First-principles data

Formula, Space group, Theory, Result
rhombohedral Hf5Pb2B8, R-3m, DFT-r2SCAN, ρ 11.68 g/cc; cohesive energy 6.63 eV per atom; N(EF) 0.271 per eV per atom
AcPt2As2, Pnma, DFT-r2SCAN, ρ 11.87 g/cc; signed distance to the hull of all other phases (positive above) 45 meV per atom; cohesive energy 5.16 eV per atom; N(EF) 0.35 per eV per atom
monoclinic PtSnOsTe2S, P21, DFT-r2SCAN, ρ 10.35 g/cc; signed distance to the hull of all other phases (positive above) 110 meV per atom; cohesive energy 4.40 eV per atom
tetragonal Ni4Zn3Pb, P4/nmm, DFT-r2SCAN, ρ 9.39 g/cc; signed distance to the hull of all other phases (positive above) 75 meV per atom; cohesive energy 3.35 eV per atom; N(EF) 0.43 per eV per atom
KBiSe2, C2/c, r2SCAN+rVV10, ρ 5.22 g/cc; signed distance to the hull of all other phases (positive above) 63 meV per atom; cohesive energy 3.08 eV per atom
orthorhombic Ca3GeSe2S2, Pmn21, r2SCAN+rVV10, ρ 3.65 g/cc; signed distance to the hull of all other phases (positive above) 36 meV per atom; cohesive energy 4.63 eV per atom
rhombohedral CsYTe2, R-3m, DFT-r2SCAN, ρ 4.97 g/cc; signed distance to the hull of all other phases (positive above) -72 meV per atom; cohesive energy 4.00 eV per atom
tetragonal SrMg2Al2N4, P4/m, DFT-r2SCAN, ρ 3.69 g/cc; cohesive energy 4.78 eV per atom
monoclinic Cd6Zn(SH)S6Cl, Cm, r2SCAN+rVV10, ρ 4.35 g/cc; signed distance to the hull of all other phases (positive above) 64 meV per atom; cohesive energy 2.93 eV per atom
monoclinic InSbO2F4, P2/c, r2SCAN+rVV10, ρ 5.60 g/cc; signed distance to the hull of all other phases (positive above) 40 meV per atom; cohesive energy 4.11 eV per atom
hexagonal AuTi3N2, P63/mmc, DFT-r2SCAN, ρ 8.44 g/cc; signed distance to the hull of all other phases (positive above) 45 meV per atom; cohesive energy 5.95 eV per atom; N(EF) 0.63 per eV per atom
CsNaWOF6, Cmc21, DFT-r2SCAN, ρ 4.84 g/cc; signed distance to the hull of all other phases (positive above) -33 meV per atom; cohesive energy 4.78 eV per atom
trigonal PdTeSe, P3m1, r2SCAN+rVV10, ρ 7.87 g/cc; signed distance to the hull of all other phases (positive above) -4 meV per atom; cohesive energy 3.54 eV per atom; N(EF) 0.43 per eV per atom
Zn5Sn3P6Te2, I-43m, DFT-r2SCAN, ρ 4.88 g/cc; signed distance to the hull of all other phases (positive above) 12 meV per atom; cohesive energy 2.96 eV per atom
tetragonal Ta16InSe7, P4mm, r2SCAN+rVV10, ρ 13.25 g/cc; signed distance to the hull of all other phases (positive above) 24 meV per atom; cohesive energy 6.91 eV per atom; N(EF) 0.42 per eV per atom
orthorhombic Co6Ge2B, Amm2, DFT-r2SCAN, ρ 8.79 g/cc; signed distance to the hull of all other phases (positive above) 83 meV per atom; cohesive energy 4.70 eV per atom; N(EF) 0.58 per eV per atom
rhombohedral Ba4Cu3O6(CO3), R3m, r2SCAN+U, ρ 5.96 g/cc
SrCaBN2F, Pnma, DFT-r2SCAN, ρ 3.47 g/cc; signed distance to the hull of all other phases (positive above) 0 meV per atom; cohesive energy 5.49 eV per atom
hexagonal Hf3TaWSi3N, P6322, DFT-r2SCAN, ρ 12.28 g/cc; signed distance to the hull of all other phases (positive above) -11 meV per atom; cohesive energy 6.98 eV per atom; N(EF) 0.59 per eV per atom
CuZnTe2, R3m, optB86b-vdW, ρ 5.96 g/cc; signed distance to the hull of all other phases (positive above) 50 meV per atom; N(EF) 0.48 per eV per atom
HfFeP, Pnma, DFT-r2SCAN, ρ 10.45 g/cc; signed distance to the hull of all other phases (positive above) 19 meV per atom; cohesive energy 5.76 eV per atom; N(EF) 0.39 per eV per atom
monoclinic Hf10AuC8S3, C2/m, DFT-r2SCAN, ρ 11.11 g/cc; cohesive energy 7.38 eV per atom; N(EF) 0.116 per eV per atom
tetragonal Ag2CuO4, I41/a, r2SCAN+U+rVV10, ρ 7.10 g/cc; signed distance to the hull of all other phases (positive above) 78 meV per atom
rhombohedral BeGa2O4, R-3, DFT-r2SCAN, ρ 4.54 g/cc; signed distance to the hull of all other phases (positive above) 14 meV per atom; cohesive energy 5.30 eV per atom